Simulation summary

Q: What does optB86b-vdW give for neutral H in an interstitial position (H_i) in CoO6PbRu (P312, #149) (27-atom cell)?
A: The density of states within about 0.4 eV of the Fermi level is 0.521 states/eV per atom, the spin polarisation near the Fermi level is 9.34 %, the net spin moment of the cell is 3.922 μB and the largest spin moment on one atom is 0.848 μB.

Task: estimate the DFT-r2SCAN result for Sc5Te3 (P6_3/mcm, #193).
Answer: lattice constant a 8.526 Å and lattice constant c 5.780 Å

Task: estimate the DFT-HSE06 result for an As-on-Pt substitution (As_Pt) in In3Pt2 (P-3m1, #164) (1 in 12).
Answer: density of states within about 0.4 eV of the Fermi level 0.215 states/eV per atom

Q: What does DFT-HSE06 give for a neutral Te vacancy (V_Te) (next to 2 Mo and 1 W) in MoTe8TiW2 (Pmm2, #25) (24-atom cell, from the pure elements) (remark: doubtful: it includes the strain energy of another functional's geometry)?
A: The formation energy is 3.28 eV.

Q: What does DFT-PBEsol give for a neutral Y antisite on the Ni site (Y_Ni) in Co7Ni2Y3 (C2/m, #12) (36-atom cell, from the pure elements) (remark: doubtful: it relaxed to a cell whose proportions differ from the given one's by over 8%)?
A: The formation energy is 1.32 eV.

Q: What does optB88-vdW give for a neutral Rh vacancy (V_Rh) (11-fold site) in As3Rh6SbSr (P-6m2, #187) (33-atom cell)?
A: The density of states within about 0.4 eV of the Fermi level is 0.510 states/eV per atom.

Q: What does DFT-HSE06 give for a Se-on-Cd substitution (Se_Cd) in chalcopyrite cadmium silicon arsenide (1 in 10)?
A: The substitution energy is 2.07 eV.

Q: What does r²SCAN-L give for IrPd3Yb2 (R-3m, #166) (remark: doubtful: the cell and its end members may not have kept one structure)?
A: The energy of mixing from YbIr2 and YbPd2 in the Fd-3m structure is 39.32 meV/atom.

Q: What does DFT-r2SCAN give for Sn substituting for Al (site 6 of 6) in GaAl6P2As5 (R3m) (1 in 18) (remark: doubtful)?
A: The net spin moment of the cell is 0.250 μB and the largest spin moment on one atom is 0.042 μB.

Q: What does PET-OMat-S (machine-learned potential) give for a neutral Se antisite on the Mo site (Se_Mo) in MoSe2Te4W2 (P-6m2, #187) (36-atom cell, from the pure elements) (remark: doubtful: it includes the strain energy of another functional's geometry)?
A: The formation energy is 3.92 eV.

Task: estimate the LAK result for HgS (mercury sulfide) (Pmn2_1, #31).
Answer: onset of strong absorption (10 per μm) 2.189 eV, reflectance at 589 nm 29.90 %, refractive index at 589 nm 3.368, extinction coefficient at 589 nm 0.372, refractive index at 193 nm 1.825 and extinction coefficient at 193 nm 1.492
Experimentally, HgS (cinnabar) has a refractive index of 2.905 (at 589 nm, birefringent crystal).

Task: estimate the AM05 result for GeO8Sn2Zn2(100) (C2/m, #12) (10.4 Å film).
Answer: electron affinity 5.10 eV